{"formula": "a-InGaZnO₄ (cooling rate 3 K/ps)", "case": "O atom (bonded to 1 Ga and 2 Zn; 2.58 Å from the defect) at interstitial H (charge -1; as H on metal; nearest metals Zn at 1.7 Å, Zn at 1.9 Å, In at 2.2 Å, Ga at 2.7 Å and Ga at 3.1 Å)", "xc": "DFT-r2SCAN", "remark": "such values missed their lab check; a learned potential made the glass; usually not the lowest form at this charge; includes a lasting rearrangement of the glass", "quadrupole coupling C_Q of ¹⁷O [MHz]": 5.22, "field-gradient asymmetry η": 0.64}
{"formula": "amorphous In-Zn oxide (In:Zn = 1:1)", "case": "O atom (bonded to 4 In; 3.85 Å from the defect) at interstitial H (charge -1; as H on metal; nearest metals In at 1.7 Å, In at 1.9 Å, In at 2.7 Å, In at 2.8 Å and In at 3.4 Å)", "xc": "DFT-r2SCAN", "remark": "such values missed their lab check; a learned potential made the glass; usually not the lowest form at this charge", "quadrupole coupling C_Q of ¹⁷O [MHz]": -1.48, "field-gradient asymmetry η": 0.78}
{"formula": "a-In–Ga–Zn–O with cation ratio In:Ga:Zn = 4:2:3", "case": "O atom (neighbours Zn at 2.02 Å (which has 4 O), Zn at 2.04 Å (5 O), In at 2.09 Å (5 O), In at 2.25 Å (6 O); 3.93 Å from the defect) at interstitial H (charge -1; as H on metal; nearest metals In at 1.8 Å, Ga at 2.3 Å, Ga at 2.7 Å, Zn at 2.8 Å and Zn at 3.0 Å)", "xc": "LAK on r2SCAN geometries", "remark": "such values missed their lab check; a learned potential made the glass; usually not the lowest form at this charge", "quadrupole coupling C_Q of ¹⁷O [MHz]": -3.25, "field-gradient asymmetry η": 0.47}
{"formula": "a-In–Ga–Zn–O with cation ratio In:Ga:Zn = 10:1:1", "case": "O atom (bonded to 3 In at 2.04 to 2.16 Å), pristine structure from quench run 3", "xc": "HSE06 on r2SCAN geometries", "remark": "such values missed their lab check; a learned potential made the glass", "quadrupole coupling C_Q of ¹⁷O [MHz]": 4.85}